a shorted capacitor of polar (Pca21) Hf0.5Zr0.5O2 (111) between Rh(111) electrodes, 6 cation planes thick, ordered alloy, fcc Rh strained to fit the film, abrupt single-domain model, polarization counted from cubic fluorite, with 1/2 O added for each outermost cation at its top interface, polarized toward the top interface by r2SCAN+rVV10 (remark: not checked against measurements) => out-of-plane electric field in the film (negative when opposite to the polarization) 4.4 MV/cm
orthorhombic (Pca2_1) Hf<sub>0.5</sub>Zr<sub>0.5</sub>O<sub>2</sub>(111) ferroelectric capacitor with Ru(0001) electrodes at zero bias, 6 cation planes thick, ordered alloy, hcp Ru strained to fit the film, abrupt single-domain model, polarization counted from cubic fluorite, with Sc in place of all the outermost cations and 1/2 O removed for each outermost cation at its top interface, polarized away from the top interface by TASK on r2SCAN+rVV10 geometries (remark: not checked against measurements) => out-of-plane electric field in the film (negative when opposite to the polarization) -1.3 MV/cm
4H-carborundum, Re<sub>Si</sub>, 4H polytype, charge +2, spin 1/2, on the quasi-cubic site of Si, about C1 symmetry, nucleus: C with 3 Si at 1.92 to 1.94 Å and 1 Re at 1.94 Å, 1.94 Å from the atom with the most spin by HSE => isotropic HFCC for ¹³C -14.0 MHz, axial component b of the carbon-13 hyperfine tensor (A∥ = a + 2b) 3.70 MHz, site spin magnetisation (Voronoi-cell integration) 0.026 electrons, integrated s spin density inside the atomic PAW sphere -0.002 electrons, PAW-sphere p spin population of the atom -0.001 electrons
amorphous indium gallium zinc oxide with an atomic ratio of In:Ga:Zn = 1:4:1, Ga atom (bonded to 4 O; 3.90 Å from the defect) at an O vacancy holding two H (charge +2; as one H on metal and a hydroxyl; the missing O was bonded to 3 Ga and 1 Zn; nearest metals Ga at 1.8 Å, Ga at 2.0 Å, Ga at 2.4 Å, Zn at 2.7 Å and Ga at 3.5 Å) by r²SCAN (remark: such values missed their lab check; a learned potential made the glass) => quadrupole interaction constant C_Q of the ⁷¹Ga nucleus 7.6 MHz, electric field gradient asymmetry parameter 0.61
TiN(111) slab capped by a complete layer of NH in place of the next N plane, N atom (in C6H18N3Ti; bonded to 2 H and Ti) of the adsorbed product of the step N-Ti(NEtMe)3* + NH3 → N-Ti(NH2)(NEtMe)2* + HNEtMe (earlier: Ti(NEtMe)4 binds at N-H and loses NEtMe as HNEtMe), adsorbate coverage of 1.08 per nm² by PBEsol ΔSCF on r2SCAN+rVV10 geometries (remark: its lab check passed, but had no case like this; an idealized termination; the product may have lower forms; the hole is probably overscreened in this small cell) => E<sub>B</sub>(N 1s) (E<sub>F</sub> = 0, calibrated to one experimental line) 397.68 eV, XPS chemical shift of N 1s from the substrate component 0.25 eV
OH-terminated α-cristobalite SiO<sub>2</sub>(101) bearing 4.9 single Si–OH groups per square nanometer, Ta atom (in C8H24N4O3Ta; bonded to 4 N and O, and to O of the surface) of the adsorbed product of the step O-Ta(NMe2)4* + O3 → O-Ta(NMe2)3(NMeCH2-OOOH)* (earlier: Ta(NMe2)5 binds at O-H and loses NMe2 as HNMe2), adsorbate coverage of 0.61 per nm² by HSE06 ΔSCF on r2SCAN+rVV10 geometries (remark: not checked against measurements; the product may have lower forms; less sure for a transition metal in a compound) => core-level Ta 4f7/2 binding-energy shift relative to Ta bonded to 5 N in gaseous Ta(NMe2)5 1.26 eV
Br-covered Si(111) at 5.2 Br atoms/nm², starting from the clean (2×2) reconstruction with adatoms and rest atoms, surface unit cell of 1.53 nm² by RPBE//r2SCAN+rVV10 (remark: a rebuilt layer, which a real surface needn't reach; r2SCAN+rVV10 missed its lab check on level shifts) => change in the vacuum level from the unmodified surface, with potentials aligned deep in the slab 0.44 eV
the reaction Ru(CH2CHCHCH2)(PhEt)* + O* → Ru(PhEt)* + CH2CHCHCH2O* on Ru(0001), PhEt: ethylbenzene by harmonic transition-state theory on rev-vdW-DF2 (remark: this method missed its lab check on barriers; a bond is so stretched that an adsorbate may be little more than its pieces; the barrier may be far too high, as the path may not begin at the reactant's lowest pose; only an estimate, as no saddle converged) => log₁₀(k<sub>1</sub>/s⁻¹), forward step, per site with θ = 1 for each adsorbed reactant, T = 200 °C -9.2, log₁₀(k<sub>1</sub>/s⁻¹), forward step, per site with θ = 1 for each adsorbed reactant, T = 300 °C -5.4, log₁₀(k<sub>1</sub>/s⁻¹), forward step, per site with θ = 1 for each adsorbed reactant, T = 400 °C -2.8
formation of SiIOCH(CH<sub>3</sub>)<sub>2</sub>* and an adsorbed iodine atom from SiI<sub>2</sub>OCH(CH<sub>3</sub>)<sub>2</sub>* on silicon-terminated C49-type TiSi<sub>2</sub>(021) (Miller indices for a < c < b) by rev-vdW-DF2 (remark: this method missed its lab check; the saddle is mainly another motion than the bond's breaking) => intrinsic activation energy of the surface step, from the adsorbed reactant 0.00 eV
bulk LaF3 (P-3c1), etch reaction LaF3(s) + 3 Hacnac(g) → La(acnac)3(g) + 3 HF(g) (acnac = 4-iminopent-2-en-2-olate) by r2SCAN+rVV10 => overall reaction energy per removed atom 5.08 eV
α-aluminum(III) oxide (R-3c), C<sub>O</sub>-Zn<sub>Al</sub> pair, charge 0, spin 1/2, about C1 symmetry, nucleus: Al with 5 O at 1.85 to 1.99 Å and 1 C at 2.04 Å, 2.04 Å from the atom with the most spin by DD-PBE0 on HSE06 geometries (remark: this charge is never the stable one) => quadrupole coupling constant C<sub>Q</sub>(²⁷Al) -5.35 MHz, site spin magnetisation (Voronoi-cell integration) 0.032 electrons
zinc blende AlN with Sr on 12.5% of the cation sites and Zr on 12.5% of the cation sites, stress-free, one quasi-random Al36Sr6Zr6N48 cell by DFT-LDA (remark: not checked against measurements) => E − E<sub>wz</sub> 71.8 meV per formula unit
Ge dangling bond (backed by three O) with added OH near the interface of nitrided GeO2 on Ge(001), distance from interface 1 into the amorphous GeO<sub>2</sub>: 5.1 Å by HSE (remark: one site in one model; the site was built around H, so may be tight; a lower structure may be missing; not checked against measurements) => BE relative to a free OH radical (positive = bound), charge state 0 initial and final 4.44 eV, binding energy of OH relative to the free radical (positive = bound), Fermi energy at the Ge conduction band edge 4.20 eV
W5Si3 (I4/mcm), W5Si3-type structure, in tension along [110], other stresses relaxed by r²SCAN (remark: past the first instability in r2SCAN) => transverse strain along [001] at 12.5% tensile strain -2.9 %, transverse strain along [001] at 15% tensile strain -3.4 %, transverse strain along [001] at 17.5% tensile strain -3.9 %, transverse strain along [001] at 20% tensile strain -4.1 %
amorphous SiBCN with 8% H and one added Sr atom, total charge 0, sample mean over the set of cells by PBEsol on r2SCAN geometries (remark: not checked against measurements; the glass is a bond-switching model; the guest binds to a flaw of the glass in some cells) => overall barrier to travel 10 Å from the most stable position 2.38 eV
SiH<sub>3</sub>Cl(a) → SiH<sub>3</sub>(a) + Cl(a) on Si-terminated Mo<sub>3</sub>Si(110) predosed to a coverage of 17.0 O atoms/nm², 1.35 nm² surface supercell by RPBE//rev-vdW-DF2 (remark: the layer has a lower arrangement that the search missed; the barrier may be too high, as the path starts above the reactants' lowest state; the surface itself rearranges; counts from the reactant's rearranged layer; the top may be too high, as its layer is in a higher form than the reactant's; the search may have missed a lower arrangement of the layer; may include a further rebuilding of the surface) => TS energy vs. gas-phase reactant 3.51 eV
amorphous In-Zn oxide (In:Zn = 5:1), O atom (bonded to 4 In at 2.09 to 2.38 Å), defect-free, quenched sample 5 by LAK on r2SCAN geometries (remark: such values missed their lab check; a learned potential made the glass) => ¹⁷O QCC (C_Q) 3.06 MHz
ZnF<sub>2</sub> surface with (110) orientation, ligand transfer F* + SnCl4 → Cl* + SnFCl3, which hands Cl to a top Zn atom (originally bonded to 5 F), surface unit cell of 1.65 nm² by r2SCAN+rVV10 => r(Cl-Zn) at the TS, bond formed 2.38 Å, r(Sn-F) at the TS, bond formed 2.06 Å, r(Sn-Cl) at the TS, bond broken 3.52 Å, lower limit of the imaginary vibrational frequency at the transition state 24 cm^-1
Ga-Gd codoped zincblende AlN with 4.17% and 4.17% of the cations replaced, respectively, σ = 0, single SQS configuration, Al<sub>44</sub>Ga<sub>2</sub>Gd<sub>2</sub>N<sub>48</sub> by r²SCAN (remark: not checked against measurements) => E − E<sub>wz</sub> 49.5 meV per formula unit
rhodium monosilicide (Pnma), Ag<sub>Rh</sub> by optB86b-vdW on r2SCAN geometries (remark: not checked against measurements) => solution energy of Ag relative to bulk Ag and bulk Rh 2.13 eV
monoclinic HfO2 (P21/c), Al on Hf's site next to Nb on Hf's site, charge 0, atom: Nb with 7 O at 1.93 to 2.31 Å, part of the defect by r2SCAN ΔSCF (remark: such values missed their lab check, which had only other elements) => Nb 3d core-level binding energy shift relative to substitutional Nb on the Hf site in charge state +1 -0.45 eV, initial-state Nb 3d binding-energy shift with respect to the Nb_Hf defect with charge +1 -0.47 eV, final-state contribution to the Nb 3d core-level shift relative to Nb on the Hf site in charge state +1 0.02 eV
monoclinic zirconium(IV) oxide, Al<sub>Zr</sub>-V<sub>O</sub> pair, charge 0, spin 1/2, on the O site with 3 Zr at a mean 2.09 Å, about C1 symmetry, nucleus: O with 1 Al at 1.85 Å and 2 Zr at 2.05 to 2.17 Å, 4.1 Å from the atom with the most spin by HSE => isotropic ¹⁷O hyperfine constant A<sub>iso</sub> -7.86 MHz, A<sub>dip</sub>(¹⁷O) (A∥ = A<sub>iso</sub> + 2A_dip) -1.11 MHz, quadrupolar coupling constant χ of oxygen-17 -1.39 MHz, asymmetry parameter η 0.34, site spin magnetisation (Voronoi-cell integration) 0.021 electrons, integrated s spin density inside the atomic PAW sphere 0.001 electrons
one additional F atom incorporated in an amorphous Ir<sub>45</sub>Ta<sub>55</sub> matrix, one supercell, highest-energy transition state of the easiest percolating path, with Ta atoms at 2.04, 2.09 and 2.26 Å, ZPE not included by PBEsol on rescaled r2SCAN geometries (remark: not checked against measurements; for H in metallic glasses such barriers are mostly above the measured ones; a learned potential made the glass) => activation energy for permeation per atom relative to F<sub>2</sub> gas -0.14 eV, diffusion activation energy E<sub>D</sub> 2.61 eV
clean cobalt (0001) surface, ordered monolayer of the phosphonic acid C11H26NO3P (R-PO(OH)2 → RPO3H* + ½ H2, R = 11-aminoundecyl), 3.17 molecules per square nanometre, with 1 in the computational cell by optB88-vdW on rev-vdW-DF2 geometries (remark: not checked against measurements; noisy by about 0.05 eV) => work function Φ of the uncoated substrate 5.24 eV